Computed values

an isolated ZnO(0001) slab of 4 cation planes built from the P6_3mc wurtzite phase (bare, faces named by its polarization as cut) was studied in r2SCAN+rVV10 (remark: this method missed its lab check; the film left that phase as it relaxed, and what it became depends on the search), where its percentage change from bulk in the separation of cation layers 1 and 2 (labelled from the positively polarised face) equals -9.2 %, its percentage change from bulk in the separation of cation layers 2 and 3 (labelled from the positively polarised face) equals -6.4 % and its percentage change from bulk in the separation of cation layers 3 and 4 (labelled from the positively polarised face) equals -9.2 %. a freestanding (001)-oriented monoclinic Hf0.5Zr0.5O2 (P21/c) thin film with a thickness of 6 cation layers (alternating Hf/Zr layers, coverage of 3 H2O per 27 Å² surface cell on each side) was studied in r2SCAN+rVV10 (remark: not checked against measurements; some molecules are loosely bound and turn easily; sensitive to the arrangement of H), where its cation interlayer relaxation Δd_1,2 vs. bulk (counted from the higher-E_vac surface) equals -1.5 %, its cation interlayer relaxation Δd_2,3 vs. bulk (counted from the higher-E_vac surface) equals -1.0 %, its cation interlayer relaxation Δd_3,4 vs. bulk (counted from the higher-E_vac surface) equals -0.3 %, its cation interlayer relaxation Δd_4,5 vs. bulk (counted from the higher-E_vac surface) equals -0.2 % and its cation interlayer relaxation Δd_5,6 vs. bulk (counted from the higher-E_vac surface) equals -0.1 %. a freestanding (011)-oriented HfO2 thin film 8 cation layers thick, cut from the ferroelectric orthorhombic Pca2_1 phase (polar direction [001], N substituting for lattice O (positive face) and adsorbed H⁺ (negative face), each at 1 per 37 Å² cell) was studied in r2SCAN+rVV10 (remark: not checked against measurements), where its percentage change from bulk in the separation of cation layers 1 and 2 (labelled from the positively polarised face) equals -28.4 %, its percentage change from bulk in the separation of cation layers 2 and 3 (labelled from the positively polarised face) equals 12.6 %, its percentage change from bulk in the separation of cation layers 3 and 4 (labelled from the positively polarised face) equals -3.4 %, its percentage change from bulk in the separation of cation layers 4 and 5 (labelled from the positively polarised face) equals 2.6 %, its percentage change from bulk in the separation of cation layers 5 and 6 (labelled from the positively polarised face) equals -2.2 % and its percentage change from bulk in the separation of cation layers 6 and 7 (labelled from the positively polarised face) equals 4.7 %. an isolated ZrO2(111) slab of 5 cation planes built from the cubic P-43m phase (at -6% biaxial strain, bare, held to its symmetry) was studied in r2SCAN+rVV10 (remark: this method missed its lab check; keeps its phase only while its symmetry is held), where its percentage change from bulk in the separation of cation layers 1 and 2 (labelled from the positively polarised face) equals -4.2 %, its percentage change from bulk in the separation of cation layers 2 and 3 (labelled from the positively polarised face) equals -1.6 %, its percentage change from bulk in the separation of cation layers 3 and 4 (labelled from the positively polarised face) equals -1.8 % and its percentage change from bulk in the separation of cation layers 4 and 5 (labelled from the positively polarised face) equals -1.9 %.